Computed values

## low-cristobalite SiO₂(101) with 4.9 single silanol groups per square nanometre, reaction O-VOCl2* + H2O + H2O → O-VOCl(OH)* + HCl + H2O (co-reactant's ligand exchange; following O-H* + VOCl3 → O-VOCl2* + HCl; the grafted V is bonded to one O of the surface), 1.63 nm² slab cell
r2SCAN+rVV10 results
remark: this method missed its lab check on barriers
activation energy from the adsorbed state: 0.60 eV
ΔE‡ measured from the infinitely separated reactants: -0.68 eV
ΔE‡_rev (adsorbed products): 0.03 eV
maximum uphill energy along the full pathway through desorption, from any state to any later one: 1.34 eV